Simulation summary

With r2SCAN ΔSCF on r2SCAN+rVV10 geometries, we obtain for a C atom (in C4H13HfN2O; bonded to 3 H and N; one of 4 alike) of the adsorbed product of the step O-Hf(NMe2)3* + H2O → O-Hf(NMe2)2(OH)* + HNMe2 (earlier: Hf(NMe2)4 binds at O-H and loses NMe2 as HNMe2) on hydroxylated monoclinic HfO2(-111) surface (2.3 terminal OH/nm², 2.3 bridging OH/nm²) (surface concentration Γ = 0.76 nm⁻²) (remark: not checked against measurements; the product may have lower forms) a core-level C 1s binding-energy shift (relative to C bonded to 3 H and N in gaseous Hf(NMe2)4, a mean over 8 such atoms) of -0.63 eV, an initial-state part of the C 1s shift (relative to C bonded to 3 H and N in gaseous Hf(NMe2)4, a mean over 8 such atoms) of 0.59 eV and a final-state (screening) part of the C 1s shift (relative to C bonded to 3 H and N in gaseous Hf(NMe2)4, a mean over 8 such atoms) of -1.22 eV.